Simulation summary

MnFePd3Ni3 (P-4m2, tetragonal), +2% (001) biaxial strain by PBEsol → net spin moment 1.22 μB per atom
Ta2VC2 (R-3m, rhombohedral) by PET-OMat-S (machine-learned potential) → volume per atom 12.0 Å³ per atom
NaBiO3 (R3c, rhombohedral) by MACE-MPA-0+D3(BJ) (machine-learned potential) → G_Hill 45.83 GPa, Young's modulus (Voigt–Reuss–Hill average) 119.2 GPa, single-crystal elastic constant C11 167.4 GPa, single-crystal elastic constant C12 73.85 GPa, single-crystal elastic constant C13 71.39 GPa, single-crystal elastic constant C33 133.5 GPa
RhO2 (I4_1/amd, tetragonal) by PBE → volume per atom 12.3 Å³ per atom
Li2TiWO6 (P4/m, tetragonal) by PBEsol → volume per atom 10.5 Å³ per atom
WMo3S8 (Imm2, orthorhombic), +3% (010) biaxial strain by PET-OMat-S+D3(BJ) (machine-learned potential) → volume per atom 18.4 Å³ per atom
PtNiSi2 (Pmc2_1, orthorhombic), -1.6% (100) biaxial strain by PBE → electronic density of states near the Fermi level (within about 0.2 eV) 0.237 states/eV per atom, strain energy per atom 5.164 meV per atom, direction-averaged in-plane stress σip (positive for tension) -3.800 GPa
WVO4 (P2/c, monoclinic) by PBE → average V-site bond length (6 nearest neighbors) 2.042 Å
α-ZrSi (Pnma, orthorhombic) by r²SCAN → electronic density of states near the Fermi level (within about 0.2 eV) 0.236 states/eV per atom
tetragonal PbTiO3 (P4mm), +1.6% uniaxial strain along [001], other dimensions held by GW (G0W0 from PBE) → calculated Eg^dir 4.371 eV
CoCuInSb (Pmn21), -1.2% biaxial strain in the (001) plane by optB88-vdW → calculated electronic band gap 0.00 eV
Li8TiO6 (P63cm) by r²SCAN → bulk elastic modulus 79 GPa
ZrZn2In (P4/mmm, tetragonal) by MACE-MPA-0 (machine-learned potential) → bulk elastic modulus 96 GPa
Sr2BiTaO6 (Amm2, orthorhombic), shear strain of +4.5% between the [001] and [100] directions by PBEsol → calculated electronic band gap 1.16 eV
FePd2Pt (Pmmm, orthorhombic) by SevenNet-l3i5 (machine-learned potential) → volume per atom 14.6 Å³ per atom
Ta2NbWO8 (P-1, triclinic) by PBEsol → heat of formation -2.49 eV per atom